Simulation summary

With r2SCAN on HSE06 geometries, we obtain for an O_C-B_C pair in cubic diamond (C) (charge -2, spin 1/2, about C1 symmetry, nucleus: C with 4 C at 1.47 to 1.55 Å, 1.47 Å from the atom with the most spin, the lower in isotropic coupling's size of 2 such) (remark: in a test radical the isotropic part was over 25% off the all-electron value) a ¹³C Fermi contact term a of -25.8 MHz and a dipolar ¹³C hyperfine coupling constant T (A∥ = a_iso + 2T) of 1.00 MHz.
With HSE06, we obtain for an O_i-Si_C pair in 4H-SiC (4H polytype, charge +1, spin 1/2, on the quasi-cubic site of C, about C1 symmetry, nucleus: C with 4 Si at 1.87 to 1.89 Å, 5.91 Å from the atom with the most spin) (remark: this charge is never the stable one) a ¹³C Fermi contact term a of 16.3 MHz, a dipolar ¹³C hyperfine coupling constant T (A∥ = a_iso + 2T) of 2.50 MHz, a site spin magnetisation (Voronoi-cell integration) of 0.025 electrons, an atomic s spin population ρs (PAW sphere) of 0.003 electrons and a net p-electron spin within the atom's projector augmented-wave sphere of 0.012 electrons.